Simulation summary

InSi/a-HfO$_{2}$ by r2SCAN with HSE06 band edges (remark: a learned potential made the glass; doubtful) => barrier height Φ$_{Bp}$ 3.823 eV
HfO$_{2}$(010) (Pbca)/ZrN(100) by r2SCAN+rVV10 (remark: this method missed its lab check) => bulk static ε$_{zz}$ of the film material (z along the film normal) 22.4, bulk high-frequency dielectric constant of the film material along the film normal 4.88
Lu$_{3}$W/a-Al$_{2}$O$_{3}$ by r2SCAN with HSE06 band edges (remark: a learned potential made the glass; doubtful) => barrier height Φ$_{Bp}$ 4.926 eV
TmTl(100)/SrSnO$_{3}$(010) by r2SCAN+rVV10 (remark: this method failed a lab check: work of separation) => ideal work of separation (W$_{sep}$) 4.41 J/m²